DFT results

- diamond cubic Si (space group Fd-3m), interstitial Hf, charge +2, spin 1, about C3v symmetry, nucleus: Si with 4 Si at 2.35 to 2.36 Å, 4.53 Å from the atom with the most spin, mean of 6 alike: r2SCAN on HSE06 geometries (remark: the ground state is unsure) Voronoi atomic spin population ρ 0.009 electrons